DFT (r2SCAN) run on Tb3OsO7 (Cmcm, no. 63) finished: electron DOS mass mde = 3.4 m0, conduction band effective density of states Nc at 300 K = 1.6e+20 cm⁻³, separation between the lowest conduction band and the next one of the same spin = 0.00 eV, effective mass of holes = 10 m0, hole density-of-states effective mass = 12 m0, effective density of states in the valence band at 300 K = 1.1e+21 cm⁻³
r2SCAN+rVV10 run on CsRbAuAs (P21/m, no. 11) finished: electron effective mass along [010] = 0.26 m0, electron effective mass in a direction tilted 9 degrees from the a axis = 0.45 m0, electron effective mass in a direction tilted 9 degrees from the perpendicular to the ab plane = 0.57 m0
DFT (r2SCAN) run on Ce2NpZrN6 (P21/c, no. 14) finished: net spin moment = 0.0 Bohr magnetons per atom
r2SCAN+rVV10 run on RbBBr4 (Cmcm, no. 63) finished: electron DOS mass mde = 0.80 m0, conduction band effective density of states Nc at 300 K = 1.8e+19 cm⁻³, energy offset of the second conduction band from the first = 0.34 eV, effective mass of holes = 6.5 m0, hole density-of-states effective mass = 9.4 m0, effective density of states in the valence band at 300 K = 7.2e+20 cm⁻³
DFT (r2SCAN) run on LaNd5N6 (C2/m) finished: nitrogen 2p occupation number per atom = 4.1, barycentre of the filled part of the N 2p band referenced to the valence band edge Ev = -1.37 eV
r2SCAN+rVV10 run on C26H18I2N2Pd (P-1, no. 2) finished: closest H–C contact distance = 1.08 angstrom, closest N–C contact distance = 1.35 angstrom, shortest C–C distance = 1.37 angstrom, closest N–Pd contact distance = 2.05 angstrom, closest Pd–I contact distance = 2.64 angstrom
DFT (r2SCAN) run on Sc2Pd9Sn (P4/mmm) finished: L* = 81, CIE a* = -2, b* (CIELAB color) = -6, C* value in CIELAB color space = 6
DFT (r2SCAN) run on Mg2Zn5Ga3 (Ibam, no. 72) finished: Zn 3d contribution to N(EF) in states per eV per Zn atom = 0.008, Ga 4s contribution to N(EF) in states per eV per Ga atom = 0.032, Ga 4p contribution to N(EF) in states per eV per Ga atom = 0.34
DFT (r2SCAN) run on SrCaAu6 (Pm-3, no. 200) finished: ε1 at 633 nm = -0.45, ε2 at 633 nm = 10
DFT (r2SCAN) run on Mg3Cu2 (P4/mbm, no. 127) finished: Vzz at the Cu nucleus = -2.08 ×10²¹ V/m², quadrupole asymmetry parameter for copper = 0.22, absolute value of the nuclear quadrupole coupling constant of copper = 11.1 MHz, max. NQR freq. (Cu) = 5.58 MHz
DFT (r2SCAN) run on LiVTe2 (C2/m, no. 12) finished: L* = 65, CIE a* = -2, b* (CIELAB color) = 0.00, C* value in CIELAB color space = 2
DFT (r2SCAN) run on BaCa2O3 (P-3m1, no. 164) finished: K/G = 1.67, speed of sound (longitudinal) = 6.19 km/s, shear wave velocity = 3.57 km/s, vm = 3.96 km/s, θD = 468 K, minimum lattice thermal conductivity = 1.2 W/mK
r2SCAN+rVV10 run on C10H10N4O3 (C2, no. 5) finished: hole effective mass along b = 2.9 m0, mh* (17° from a*) = 3.0 m0, effective hole mass along a direction tilted 17° from the c axis = 5.0 m0
DFT (r2SCAN) run on BiFeIO6 (P-31c, no. 163) finished: me* in the ab plane = 3.6 m0, electron effective mass along [001] = 4.3 m0
r2SCAN+U run on CaMn(SO4)2 (P-3m1, no. 164) finished: energy separation to the next valence band of the same spin = 0.03 eV
r2SCAN+rVV10 run on ZrOSCl6 (P21/c, no. 14) finished: slope of Eg versus pressure = -112 meV/GPa, theoretical derivative of the band gap with respect to ln V = 0.92 eV, theoretical V(∂Eg^dir/∂V) = 0.80 eV, bulk modulus under hydrostatic loading = 8.2 GPa
hybrid DFT (HSE06) run on BiBeF5 (C2/c, no. 15) finished: theoretical band-gap energy = 5.8 eV
DFT (r2SCAN) run on MgZrRh4Zn2 (P4/mmm) finished: interband part of Im ε(ω) at a photon energy of 3 eV = 15, interband part of Im ε(ω) at a photon energy of 5 eV = 8.3
r2SCAN+rVV10 run on C16H14Cl2N4OZn (P-1, no. 2) finished: energy above the convex hull = 321 meV/atom, cohesion energy = 4.87 eV atom⁻¹, density = 1.69 g/cc
r2SCAN shifted to the HSE06 gap run on Ba4OF6 (P63mc, no. 186) finished: refractive index n (λ → ∞) = 1.60, high-frequency dielectric constant = 2.55, optical constant n at 589 nm = 1.61, zero-frequency electronic birefringence Δn(0) = 0.003, 589 nm birefringence = 0.004, Abbe number = 59
DFT (r2SCAN) run on Sc4NiCu (F-43m) finished: modulus of elasticity in shear = 25.4 GPa, tensile modulus = 68.9 GPa, Poisson's ratio ν = 0.36, density = 4.41 g/cc, bulk modulus under hydrostatic loading = 80.6 GPa, universal anisotropic index = 0.08
GW (G₀W₀@r2SCAN) run on MnNbF6 (Fm-3m, no. 225) finished: theoretical minimum direct energy gap = 3.64 eV, theoretical electronic band gap Eg with SOC included = 3.57 eV, quasi-particle pole strength at the valence band top = 0.78, CBM quasiparticle weight Z = 0.78
DFT (r2SCAN) run on SrRuO3 (R-3c, no. 167) finished: L* = 48, CIE a* = 8, b* (CIELAB color) = -11, C* value in CIELAB color space = 13
DFT (r2SCAN) run on ZrNbGa6 (P4/mmm, no. 123) finished: B0 = 122 GPa